crystal & space group & system & method & remark & result \\
\hline
reaction Ti(N(CH3)2)* → Ti* + N(CH3)2* on Si-terminated C54-TiSi2(111) & - & - & RPBE//rev-vdW-DF2 & this method puts whole depositions too far uphill & reaction energy (each species adsorbed separately) 0.80 eV \\
cyclo-C(CHCH2)CHCHCHCHCH adsorbed on Ru(10-15) & - & - & r2SCAN+rVV10//rev-vdW-DF2 & the same calculation in rev-vdW-DF2 missed its lab check on binding energies & harmonic free energy of adsorption at 10 Pa (200 °C) -2.98 eV; harmonic free energy of adsorption at 10 Pa (300 °C) -2.68 eV; harmonic free energy of adsorption at 10 Pa (400 °C) -2.37 eV \\
polar Pca2₁ phase of HfO2 with 6.25 cat.% Al and compensating vacancies on 1.56% of O sites & - & film orientation (111), biaxial strain -2%, one Hf30Al2O63 SQS, switching path: uniform, via tetragonal & r2SCAN+rVV10 & the polar phase is strongly distorted; the tetragonal structure is distorted & volume per cation site (at the transition state) 32.66 Å³; theoretical band gap (at the transition state) 4.01 eV \\
the second transition state in the aqueous oxidation of the Si-Ge bond of SiH2(OH)-GeH3 (a cluster model of SiGe) by HO2⁻ & - & 3 further explicit waters, etchant at 1 mol/L, multistep oxidation; at this point: Ge-O forms, Si-Ge breaks, O-O breaks and H transfer & ωB97M-V/SMD//B3LYP-D4 & - & Si-Ge Wiberg bond order (bond to the leaving group) 0.61; intrinsic atomic orbital charge on the central Si 1.10 e; intrinsic atomic orbital charge on the leaving Ge 0.06 e \\
monoclinic ZrO2 & P21/c & interstitial H next to interstitial H, charge +1, spin 1/2, about C1 symmetry, nucleus: Zr with 7 O at 2.04 to 2.32 Å, 4.0 Å from the atom with the most spin & r2SCAN on HSE06 geometries & hardly checked against measurements for such a metal; this charge is never the stable one; the orbital term is left out, and may be large; the isotropic part lacks core polarization; in a test radical the isotropic part was over 25% off the all-electron value & axial ⁹¹Zr hyperfine coupling b (A∥ = a + 2b) 0.94 MHz \\
bare RuAl(110) & - & surface Al atom (bonded to 6 Ru and 4 Al, and to N of the adsorbate; level with the adsorbate-free surface's top heavy atom) beside intact adsorbed pyrrole, coverage 1.00 per nm² & r2SCAN on r2SCAN+rVV10 geometries & - & Bader charge of Al (ground state) 1.98 e; Bader charge of Al (with the core hole, counting its charge) 0.74 e \\
diamond cubic Si & Fd-3m & Sn on Si's site next to interstitial Fe, charge +1, spin 3/2, about C2v symmetry, nucleus: Fe with 9 Si at 2.42 to 2.79 Å and 1 Sn at 2.76 Å, part of the defect and with the most spin & PBEsol on HSE06 geometries & - & net spin on the atom (in its Voronoi cell) 2.139 electrons \\
non-crystalline InGaZnO4 formed by cooling at 270 kelvin per picosecond & - & O atom (bonded to 1 In, 1 Ga and 2 Zn; 3.10 Å from the defect) at interstitial H (charge +1; as a hydroxyl; nearest metals Zn at 2.3 Å, In at 2.5 Å, Zn at 2.8 Å, In at 2.9 Å and Zn at 3.1 Å) & HSE06 on r2SCAN geometries & such values missed their lab check; a learned potential made the glass & quadrupole coupling C_Q of ¹⁷O 3.33 MHz \\
gas-phase reaction PCl2(NMe2) → PCl2 + NMe2 & - & - & PBE0-D3(BJ) & - & P-N distance to the leaving ligand in the reactant 1.656 Å; total Wiberg-Mayer bond order to the leaving ligand 1.03; relaxed force constant of the bond that breaks 416 N/m; Bader charge on the leaving ligand in the reactant -0.64 e; electronic dissociation energy to unrelaxed fragments 312 kJ/mol \\
methylated a-SiO2 slab modeling SiOCH, bearing 2.8 Si-CH3 groups and 1.4 OH groups per nm² & - & reaction RuCpEt(CO)2 → Ru(C5H5)Et(CO)* + CO (RuCpEt(CO)2 = dicarbonyl(cyclopentadienyl)(ethyl)ruthenium), 1.45 nm² slab cell, gas phase at 10 Pa & transition-state theory on optB88-vdW//r2SCAN+rVV10 & r2SCAN+rVV10 missed its lab check on sticking probabilities; one patch of a glass that a learned potential made; the slab may have a lower form; with estimated vibrations & log10 of the net rate per site in s⁻¹, ignoring competing reactions (150 °C) -15.7; log10 of the net rate per site in s⁻¹, ignoring competing reactions (250 °C) -12.8; log10 of the net rate per site in s⁻¹, ignoring competing reactions (350 °C) -10.9; log10 of the net rate per site in s⁻¹, ignoring competing reactions (450 °C) -9.6 \\
clean AlN(10-10) & - & Si atom (in C4H12NSi; bonded to 2 C and N, and to N of the surface) of reacted SiMe3(NMe2) (split into C4H12NSi (on Al and N) and CH3 (on Al)), 1.08 nm⁻² coverage & HSE06 ΔSCF on r2SCAN+rVV10 geometries & not checked against measurements; other products may be lower & core-level Si 2p3/2 binding-energy shift (relative to Si bonded to N and 3 C in gaseous SiMe3(NMe2)) 0.43 eV \\
wurtzite-structure Al0.75Sc0.25N with 6.25% cation-site occupancy by silicon and 2.08% charge-compensating metal-site vacancies & - & single-domain, fully relaxed Al32Sc12Si3N48 supercell, one special quasi-random structure & LDA & not checked against measurements & elastic constant C11 318 GPa; elastic constant C12 150 GPa; elastic constant C13 124 GPa; elastic constant C33 223 GPa; elastic constant C44 97 GPa \\
gas-phase reaction Al(EtCp)(CH3)2 → Al(EtCp)(CH3) + CH3 & - & - & r2SCAN-D4//PBE0-D3(BJ) & not checked against measurements & reaction enthalpy at 298 K 296.4 kJ/mol \\
~[0.28 -0.32 0.39] fault (initially a 1/2[1 -1 1](2 3 1) APB) in IrAl (CsCl structure) & - & - & PBEsol & not checked against measurements; it slid to another displacement vector as it relaxed & antiphase boundary energy 0.876 J/m² \\
first transition state in the aqueous cleavage of the Zn-O bond of Zn(OH)(H2O)2-OZn(OH)(H2O)2 (a cluster model of an oxide of In, Ga, Zn or Sn, such as IGZO or ITO) by HF with H3O⁺ & - & 3 further explicit waters, etchant at 1 mol/L, its parts already together, a path on which the metal first binds the new group; at this point: Zn-F forms & ωB97M-V/SMD//B3LYP-D4 & - & Zn-O Wiberg bond order (bond to the leaving group) 0.20; intrinsic atomic orbital charge on the central Zn 1.56 e; intrinsic atomic orbital charge on the leaving O -1.16 e; Zn-F Wiberg bond order (forming bond) 0.04 \\
D022 TaNi3 & No. 139 & - & r2SCAN with spin–orbit coupling & not checked against measurements & Fermi surface area summed over both spins 22.8 Å⁻²; mean Fermi velocity 5.07 ×10⁵ m/s; density of states at the Fermi level 0.369 states/(eV atom) \\
NH2 adsorbed on the bare (110) facet of Mo & - & intact molecule, surface coverage 0.89 nm^-2 & RPBE & the same calculation in r2SCAN+rVV10 missed its lab check & adsorption energy (negative if bound) -3.24 eV \\
amorphous Si3N4 film surface with NH2 and NH site densities of 4.3 and 4.3 nm⁻², respectively & - & tetrakis(dimethylamido)hafnium adsorbed on a full inhibitor layer of benzotriazole (bound by benzotriazole + NH2* → C6H4N3* + NH3; 3.4 per nm²), less one molecule per cell,, 1.16 nm² slab cell, gas phase at 10 Pa & transition-state theory on HSE06-D3(BJ)//r2SCAN+rVV10 & not checked against measurements; one patch of a glass that a learned potential made; the slab has a lower form; with estimated vibrations & log10 of the equilibrium fractional coverage by the intact molecule, ignoring reactions (250 °C) -5.5 \\
clean α-Al2O3(0001) surface & - & reaction Al* + BBr3(g) → [1 B in Al's place]* + AlBr3(g) at a top Al atom (originally bonded to 3 O), A = 1.37 nm² per surface cell & rev-vdW-DF2//r2SCAN+rVV10 & not checked against measurements & reaction energy of the conversion -1.97 eV \\
free pair of neutral antimony and osmium atoms & - & lowest-energy state found, separate α and β spatial orbitals & scalar-relativistic Hartree-Fock & unlike r2SCAN's & net number of unpaired spins (1 Å apart) 3; net number of unpaired spins (1.1 Å apart) 3; net number of unpaired spins (1.2 Å apart) 3; net number of unpaired spins (2 Å apart) 5; net number of unpaired spins (2.2 Å apart) 5 \\
CaHg3 & No. 194 & r2SCAN-relaxed structure & r2SCAN with spin–orbit coupling + Boltzmann transport with a constant mean free path & the same calculation in r2SCAN missed its lab check & apparent carrier density from the size of the mean Hall coefficient at 295 K 2.85 ×10²² cm⁻³; Hall mobility at 295 K per nm of mean free path 1.43 cm²/(V s) \\
amorphous In-Ga-Zn oxide (In:Ga:Zn = 2:1:1) & - & Ga atom (bonded to 4 O; 2.75 Å from the defect) at interstitial H (charge -1; as a hydroxyl; nearest metals Zn at 2.5 Å, Ga at 2.8 Å, In at 2.8 Å, In at 3.0 Å and In at 3.0 Å) & HSE06 on r2SCAN geometries & such values missed their lab check; a learned potential made the glass; it may ionize in a larger cell; metals trap two of the electrons, and in HSE06 such forms are almost never as stable as charge +1 & quadrupole coupling C_Q of ⁷¹Ga -19.4 MHz \\
gaseous ZnEt(NH2) & - & name: amido(ethyl)zinc & ωB97M-V//ωB97X-D3(BJ) & not checked against measurements & vertical ionization energy 8.90 eV; adiabatic ionization energy 8.62 eV \\
an isolated pair of neutral Ar and Sn atoms & - & lowest electronic state found, head-on collision, by centre-of-mass energy & scalar-relativistic Hartree-Fock & not checked against measurements & distance of closest approach (at 1 eV) 2.452 Å; distance of closest approach (at 3 eV) 2.108 Å; distance of closest approach (at 10 eV) 1.757 Å; distance of closest approach (at 30 eV) 1.453 Å; distance of closest approach (at 100 eV) 1.118 Å; distance of closest approach (at 300 eV) 0.836 Å \\
first intermediate in the aqueous cleavage of the Ge-O bond of Ge(OH)3-OSi(OH)3 (a cluster model of SiGe's oxide) by HF & - & 3 further explicit waters, etchant at 1 mol/L, associative path; at this point: adduct & B3LYP-D4/C-PCM & - & Ge-O distance (bond to the leaving group) 1.802 Å; Ge-F distance (new bond) 1.877 Å; angle between the new bond and the bond to the leaving group 91 degrees \\
AuCu3-type YSn3 & Pm-3m & - & TASK & not checked against measurements & product ρλ of resistivity and mean free path (constant mean free path) 9.04 ×10⁻¹⁶ Ω m² \\
fluorinated anatase TiO2(001), with 4.7 terminal F per nm² & - & etch step HCl(g) → Cl (on 1 Ti) + H (on 1 O) (HCl splitting its H-Cl bond, starting over Ti and O), 1.28 nm² cell & r2SCAN+rVV10 & not checked against measurements; other bonds change too & energy of the same dissociation (from the separated reactants to its lowest product found, which may be bonded otherwise than in the equation) -0.75 eV \\
ferroelectric lithium metaniobate & No. 161 & point defect Ni_i, using elemental reference phases for the atomic chemical potentials & r2SCAN with HSE06 band edges & a lower state may be missing; not checked against measurements & formation energy with Fermi level in mid gap -0.38 eV; most stable charge with Fermi level in mid gap 2 e \\
amorphous mixed oxide of indium, gallium and zinc in the atomic proportions 1:4:1 & - & Ga atom (neighbours O at 1.82, 1.83 and 1.91 Å; nearest metal Ga at 3.07 Å; 1.82 Å from the defect) with the most spin in its sphere at an O vacancy (charge +1; the missing O was bonded to 1 Ga and 2 Zn; nearest metals Ga at 1.8 Å, Zn at 2.0 Å, Zn at 2.3 Å, Ga at 3.2 Å and Ga at 3.5 Å) & r²SCAN & a learned potential made the glass; this form is never the stable one in HSE06 & net s spin on the atom (in its PAW sphere) 0.101 electrons; net p spin on the atom (in its PAW sphere) 0.103 electrons; net d spin on the atom (in its PAW sphere) 0.005 electrons \\
aqueous equilibrium [Au(H2O)2]⁺ + C2O4²⁻ ⇌ [Au(C2O4)(H2O)]⁻ + H2O & - & ligand, in any protonation state: oxalate & ωB97M-V/SMD//B3LYP-D4 with no outer waters & this method missed its lab check; the method's mean absolute error on like measurements is 8.1 log units & log10 of the binding constant at 25 °C 9.8; standard Gibbs energy of reaction at 25 °C -55.9 kJ/mol \\
interstitial O2 molecule in amorphous In-Ga-Zn oxide (In:Ga:Zn = 4:1:1) & - & adjacent to a void, where the charge 0 state is a triplet O2 molecule with one O bound to In (2.59 Å) and one bound to no metal & r²SCAN & a learned potential made the glass; not checked against measurements, and a related check on crystals missed; one site in one model & transition level below conduction band (0/-2) 0.26 eV; transition level below conduction band (0/-1) 0.49 eV; transition level below conduction band (-1/-2) 0.02 eV \\
Si-O bond breaking by OH⁻(aq) in SiO2 modeled as a Si(OSiH3)3-OSiH3 cluster & - & explicit solvation by 3 further H2O, 1 mol dm⁻³ etchant, by an associative mechanism & B3LYP-D4/C-PCM & this method missed its lab check & Gibbs energy rise at 25 °C (between the two points that set ωB97M-V's barrier) 68.3 kJ/mol \\